First-principles data

| Compound | Symmetry | System | Theory | Remark | Result | measured |
|---|---|---|---|---|---|---|
| MnPt3Cu | Cmcm | - | r²SCAN | not the ground state | lattice constant a 3.919 Å; lattice constant b 18.75 Å; lattice constant c 3.903 Å; density 16.30 g/cm³; mean distance to the nearest neighbour 2.664 Å; shortest distance between two atoms 2.653 Å | - |
| Ge2N2O | Cm, no. 8 | Zn substituting for Ge (ZnGe), site fraction 1/12 | HSE06 | - | lattice constant a 5.816 Å; lattice constant b 9.451 Å; lattice constant c 5.171 Å; mean distance from the doped site to its 4 nearest neighbours 1.959 Å; change in volume per atom 2.279 % | - |
| Zr5Ga4 | P63/mcm, no. 193 | Na substituting for Zr (NaZr) (14-fold site), site fraction 1/20 | r²SCAN | - | lattice constant a 8.371 Å; lattice constant c 5.771 Å; mean distance from the doped site to its 14 nearest neighbours 3.166 Å; change in volume per atom 0.209 % | - |
| antiperovskite Sr3SnO | Pm-3m, no. 221 | - | r²SCAN | - | lattice constant a 5.148 Å | a = 5.12 Å (perovskite type, X-ray diffraction) |
| Ca6Sn2O | Fm-3m | - | r²SCAN | - | lattice constant a 9.831 Å; density 3.453 g/cm³; mean distance to the nearest neighbour 2.639 Å; shortest distance between two atoms 2.400 Å | - |
| Ca5PdGa2 | Fmmm, no. 69 | - | PBEsol | doubtful: the k-mesh, or the interpolation on it, may be too coarse | lattice constant a 10.62 Å; lattice constant b 10.66 Å; lattice constant c 15.26 Å | - |
| Ni3InAl2 | - | (110)-oriented film, thickness t ≈ 8 Å (ordered-cell indices) | PBEsol | - | lattice constant a 4.134 Å; lattice constant b 8.979 Å; mean distance to the nearest neighbour 2.446 Å; height between the outermost atoms 6.777 Å | - |
| SrYCr2O8 | I-4m2, no. 119 | Co substituting for Cr (CoCr) (site 2 of 2), site fraction 1/6 | r²SCAN | - | lattice constant a 7.345 Å; lattice constant c 6.337 Å; mean distance from the doped site to its 4 nearest neighbours 1.785 Å; change in volume per atom 1.546 % | - |
| In5GaP4As2 | P-4m2, no. 115 | Ge substituting for P (GeP) (next to 4 In), site fraction 1/8 | r²SCAN | - | lattice constant a 4.148 Å; lattice constant c 18.06 Å; mean distance from the doped site to its 4 nearest neighbours 2.610 Å; change in volume per atom 0.983 % | - |
| M'-type YTaO4 | - | Mo substituting for Ta (MoTa), site fraction 1/4 | r²SCAN | - | lattice constant a 5.111 Å; lattice constant b 5.447 Å; lattice constant c 5.300 Å; mean distance from the doped site to its 6 nearest neighbours 2.014 Å; change in volume per atom -0.387 % | - |
| ordered W0.25Mo0.75S0.25Te1.75 | P1, no. 1 | Cl substituting for Te (ClTe) (site 7 of 7), site fraction 1/28 | r2SCAN+rVV10 | - | lattice constant a 3.481 Å; lattice constant b 6.016 Å; lattice constant c 14.49 Å; mean distance from the doped site to its 3 nearest neighbours 2.481 Å; change in volume per atom -1.011 % | - |
| La2PdZn | P21/m | - | r²SCAN | - | lattice constant a 6.109 Å; lattice constant b 4.715 Å; lattice constant c 8.005 Å; density 7.001 g/cm³; mean distance to the nearest neighbour 2.914 Å; β of the conventional cell 112.3 ° | - |